We ran r2SCAN+SOC on hexagonal LaPdSi (No. 187) and found that its formation energy is -0.97 eV per atom. When HgZn4S2Te3 (R3m) is calculated with r²SCAN, the formation energy is -0.55 eV per atom. When GaIn2B2N5 (Cm) is calculated with r²SCAN, the formation energy is -0.30 eV per atom. When hexagonal Ti3Ir2In3 (No. 189) is calculated with HSE06 (remark: doubtful: it includes the strain energy of another functional's geometry), the formation energy is -0.65 eV per atom. When monoclinic Rb4H2O2BrCl (No. 6) is calculated with HSE06, the formation energy is -1.59 eV per atom. We ran r2SCAN-L on monoclinic InSb3SSe5 (No. 8) (remark: doubtful: it includes the strain energy of another functional's geometry) and found that its formation energy is -0.35 eV per atom. We ran WC on Ba2Pb3SnS6 (C2) and found that its formation energy is -1.19 eV per atom. We ran HSE06 on monoclinic AuCd2InSe4 (No. 8) and found that its formation energy is -0.56 eV per atom. We ran MS-B86bl on CoB2 (Pmmn) and found that its formation energy is -0.07 eV per atom. When rhombohedral Ag4CaSb2 (No. 166) is calculated with PET-OMat-S (machine-learned potential), the formation energy is -0.28 eV per atom. When tetragonal SrCa2LiN (No. 123) is calculated with LAK, the formation energy is -0.39 eV per atom. We ran HSE06 on monoclinic digallium triselenide (remark: doubtful: it includes the strain energy of another functional's geometry) and found that its formation energy is -0.70 eV per atom. Experimentally, Ga2Se3 (cubic, F-43m) has a formation enthalpy of -408.8 kJ/mol (298 K). We ran AM05 on rhombohedral In3GaAlSb5 (No. 160) (remark: doubtful: it includes the strain energy of another functional's geometry) and found that its formation energy is -0.08 eV per atom. When hexagonal Cu6AuAl (No. 187) is calculated with r²SCAN, the formation energy is -0.10 eV per atom. We ran LDA on trigonal MnNi3Ga2 (No. 164) and found that its formation energy is -0.30 eV per atom. When rhombohedral TaZrC2 (No. 160) is calculated with PBEsol, the formation energy is -0.58 eV per atom.